Simulation summary

Calculations on Bi at the Ge position (site 1 of 3) in SnSi2Ge3 (P3m1, no. 156) (site fraction 1/12) with LDA yield a density of states within about 0.4 eV of the Fermi level of 0.152 states/eV per atom. Calculations on YSc2AlO6 (R3, no. 146) with r²SCAN+rVV10 yield a bulk modulus of 191 GPa. With GGA-PBE, we obtain for N at the C position in HfMoC (P3m1, no. 156) (site fraction 1/9) a substitution energy of -1.17 eV. With PBE0@PBE, we obtain for Mg2CdZnO4 (110) (P4mm, no. 99) (11.0 Å thick film) an ionization energy of 6.20 eV. Calculations on a 2D sheet of In2Ga2S3Te (Cm, no. 8) (2L) with HSE06@PBE yield a calculated band gap of 1.74 eV. With PET-OMat-S (machine-learned potential), we obtain for CrTaO4 (Cmmm, no. 65) (remark: without LO-TO splitting) a highest zone-center phonon frequency of 791 cm-1. Calculations on BaH2 (100) (Pnma, no. 62) (13.3 Å thick film) with r²SCAN yield a distance between the film's outermost nuclei of 12.43 Å and a shortest distance between two atoms of 2.543 Å. Calculations on the (100) surface of Sc2Ni2Sn (P4/mbm) (10.7 Å film) with GGA-PBE yield a mean distance to the nearest neighbour of 2.598 Å, a distance between the film's outermost nuclei of 9.150 Å and a shortest distance between two atoms of 2.483 Å. Calculations on a neutral Mg monovacancy in Mg2HgZnO4 (P4/mmm, no. 123) (32-atom host supercell) with r²SCAN yield a mean outward shift of the defect site's first shell of neighbours of 0.209 Å and a largest shift of a host atom of 0.226 Å. Calculations on Y2Sc2InGa2N7 (Imm2) with GGA-PBEsol yield a mean distance from Ga to its 6 nearest neighbours of 2.215 Å. Calculations on antifluorite K2Se (111) (Fm-3m, no. 225) (17.2 Å thick film) with r²SCAN yield a calculated band gap of 2.63 eV. Calculations on CoPt2Cu (Pmmm, no. 47) with GGA-PBEsol yield a calculated band gap of 0.00 eV. With GGA-PBE, we obtain for the (100) surface of W3Ge2Si4 (C2/m) (11.8 Å film) (remark: doubtful: it includes the strain energy of another functional's geometry) a surface energy of 2.24 J/m2. With PBE+D3(BJ), we obtain for m-TaS3 a lattice constant a of 9.435 Å, a lattice constant b of 3.331 Å and a lattice constant c of 14.43 Å. With GGA-PBEsol, we obtain for Ta substituting for Hf (site 2 of 2) in Hf3ZrO8 (P-4m2) (1 in 12) (remark: doubtful) a substitution energy of 3.49 eV. Calculations on CdZn2SeTe2 (11-20) (P3m1, no. 156) (4.3 Å thick film) with GGA-PBEsol yield an electron affinity of 3.28 eV.